DFT results

β-Ga2O3 (C2/m) with Ta on 2.5% of the Ga sites (9.5×10²⁰ cm⁻³), periodic array of neutral dopants, site beside 6 O, at the undoped r2SCAN lattice, no spin-orbit coupling / TASK on r2SCAN geometries (remark: not checked against measurements) / computed mean energy of the majority-spin Ta d level in the gap (above the valence band edge): 3.65 eV / computed bottom of the majority-spin Ta d level in the gap (above the valence band edge): 3.64 eV / computed top of the majority-spin Ta d level in the gap (above the valence band edge): 3.66 eV / filling of the majority-spin Ta d level in the gap: 100 % / share on Ta of the majority-spin Ta d level in the gap: 78 %